Computed values

| crystal | case | functional | remark | IR band intensity per simulation cell (electric field along the surface normal) [km/mol] |
|---|---|---|---|---|
| α-cristobalite SiO2(101) with 4.9 single silanols per nm² | band of the umbrella of CH3 bonded to N (one mode per cell) at the reacting site before the step O-Hf(C5H5)(NMe2)(OH)* + H2O → O-Hf(C5H5)(OH)2* + HNMe2 (earlier: HfCp(NMe2)3 binds at O-H and loses NMe2 as HNMe2, then H2O replaces the grafted group's NMe2 with OH, releasing HNMe2), 1.6 nm² cell | DFT (PBEsol) | not checked against measurements | 0.0 |